Calculated properties

* Li$_2$TaNbS$_6$ (Pmc2$_1$, #26), tungsten substituting for tantalum (W$_\text{Ta}$), substitution level 1/4: PET-OMat-S (machine-learned potential) substitution energy 1.68 eV
* ordered Ge$_{0.75}$Si$_{0.25}$ (P3m1, #156), phosphorus substituting for germanium (P$_\text{Ge}$) (site 5 of 6), substitution level 1/24: SCAN (remark: doubtful: it includes the strain energy of another functional's geometry) substitution energy 0.34 eV
* CaCdBiF (P4/nmm), Te substituting for Bi, 1 in 8: DFT (r2SCAN) substitution energy -0.29 eV
* SnSiS$_2$Se$_2$ (C2, #5), bismuth substituting for silicon (Bi$_\text{Si}$), +3% biaxial strain in the (001) plane ({110} in the parent tetragonal cell), 1/5 doping: DFT (PBE) (remark: doubtful: it includes the strain energy of another functional's geometry) substitution energy 2.51 eV
* CoWP (Pnma, #62), hafnium substituting for tungsten (Hf$_\text{W}$), substitution level 1/8: DFT (r2SCAN) substitution energy -2.03 eV
* InGa$_3$Al$_2$N$_6$ (P$\bar{4}$m2, #115), mercury substituting for indium (Hg$_\text{In}$), substitution level 1/4: DFT (PBE) substitution energy 2.92 eV
* HfZrSi2O8 (I-4), Ga substituting for Si (site 1 of 2), 1 in 4: LAK (remark: doubtful: it includes the strain energy of another functional's geometry) substitution energy 4.71 eV
* sinoite (Si$_2$N$_2$O), germanium substituting for silicon (Ge$_\text{Si}$), substitution level 1/12: MACE-MPA-0+D3(BJ) (machine-learned potential) substitution energy 2.87 eV
* Si4Ge3C (P-43m), In substituting for Si, 1 in 16: DFT (PBE) substitution energy 0.66 eV
* In$_3$GaSe$_3$S (P3m1, #156), silicon substituting for gallium (Si$_\text{Ga}$), substitution level 1/4: DFT (LDA) (remark: doubtful: it includes the strain energy of another functional's geometry) substitution energy 1.56 eV
* ordered Ge$_{0.1875}$Si$_{0.8125}$ (P1, #1), phosphorus substituting for silicon (P$_\text{Si}$) (site 4 of 13), substitution level 1/26: DFT (PBEsol) substitution energy 0.14 eV
* δ-TiH$_2$, tungsten substituting for titanium (W$_\text{Ti}$), substitution level 1/16: revTPSS (remark: doubtful: it includes the strain energy of another functional's geometry) substitution energy 2.59 eV
* B2 RuAl (Pm$\bar{3}$m, #221), mercury substituting for aluminum (Hg$_\text{Al}$), substitution level 1/16: DFT (LDA) substitution energy 3.26 eV
* ordered Hf$_{0.5}$Zr$_{0.5}$C (R$\bar{3}$m, #166), nitrogen substituting for carbon (N$_\text{C}$), substitution level 1/14: revPBE (remark: doubtful: it includes the strain energy of another functional's geometry) substitution energy -2.09 eV
* VCoSb (F$\bar{4}$3m, #216), tantalum substituting for vanadium (Ta$_\text{V}$), substitution level 1/8: vdW-DF-cx (remark: doubtful: it includes the strain energy of another functional's geometry) substitution energy -0.15 eV
* InGa3Se3S (P3m1), Sn substituting for In, 1 in 4: DFT (r2SCAN) (remark: doubtful: it includes the strain energy of another functional's geometry) substitution energy 1.50 eV
* Se (P3$_1$21, #152), substitutional iodine dopant (I$_\text{Se}$), substitution level 1/27: r2SCAN+rVV10 (remark: doubtful: it includes the strain energy of another functional's geometry) substitution energy 0.91 eV
* SrTiO$_3$ (P4/mmm, #123), tantalum substituting for titanium (Ta$_\text{Ti}$), biaxial ε$_∥$ = -0.75% on (001), doping level 1/8: rSCAN (remark: doubtful: it includes the strain energy of another functional's geometry) substitution energy 0.88 eV
* MnP-type PtSi, gallium substituting for platinum (Ga$_\text{Pt}$), substitution level 1/16: PET-OMat-S (machine-learned potential) substitution energy 2.48 eV
* cubic BaSnO$_3$, strontium substituting for barium (Sr$_\text{Ba}$), substitution level 1/8: DFT (PBEsol) (remark: doubtful) substitution energy 0.19 eV
* 4H-Ge, substitutional arsenic dopant (As$_\text{Ge}$) (site 1 of 2), substitution level 1/32: DFT (PBEsol) (remark: doubtful) substitution energy 0.34 eV
* ordered Mg$_{0.75}$Zn$_{0.25}$O (Pm$\bar{3}$m, #221), aluminum substituting for zinc (Al$_\text{Zn}$), substitution level 1/4: DFT (r2SCAN) (remark: doubtful) substitution energy -1.10 eV
* ordered Ge$_{0.5}$Si$_{0.5}$C (P$\bar{4}$m2, #115), indium substituting for germanium (In$_\text{Ge}$), substitution level 1/8: DFT (PBE) substitution energy 2.66 eV
* O3-type NaCrS$_2$, bromine substituting for sulfur (Br$_\text{S}$), substitution level 1/14: AM05 (remark: doubtful: it includes the strain energy of another functional's geometry) substitution energy 0.69 eV
* Y$_2$GaAlN$_4$ (P2/m, #10), titanium substituting for gallium (Ti$_\text{Ga}$), substitution level 1/4: DFT (PBE) (remark: doubtful: it includes the strain energy of another functional's geometry) substitution energy -3.07 eV
* TiTaAl$_4$ (Amm2, #38), lead substituting for aluminum (Pb$_\text{Al}$) (site 2 of 4), substitution level 1/24: DFT (PBEsol) substitution energy 2.05 eV
* wurtzite ZnSe (P6$_3$mc, #186), nitrogen substituting for selenium (N$_\text{Se}$), substitution level 1/18: SevenNet-l3i5 (machine-learned potential) substitution energy 2.69 eV
* CoPtSi$_2$ (Pmc2$_1$, #26), iron substituting for cobalt (Fe$_\text{Co}$), substitution level 1/8: DFT (r2SCAN) (remark: doubtful: it includes the strain energy of another functional's geometry) substitution energy 0.61 eV
* WTaO$_4$ (P$\bar{4}$2$_1$m, #113), fluorine substituting for oxygen (F$_\text{O}$) (next to 2 Ta and 1 W), substitution level 1/16: DFT (r2SCAN) substitution energy 0.21 eV
* Cd$_3$ZnSe$_3$Te (P3m1, #156), bismuth substituting for tellurium (Bi$_\text{Te}$), substitution level 1/4: MACE-MPA-0 (machine-learned potential) substitution energy 1.58 eV
* MgZn$_2$O$_3$ (P3m1, #156), yttrium substituting for magnesium (Y$_\text{Mg}$) (site 1 of 2), substitution level 1/6: DFT (r2SCAN) substitution energy -0.19 eV
* Te$_6$O$_{11}$Br$_2$ (Cmcm, #63), bismuth substituting for tellurium (Bi$_\text{Te}$) (3-fold site), substitution level 1/12: r2SCAN+rVV10 (remark: doubtful: it includes the strain energy of another functional's geometry) substitution energy 0.30 eV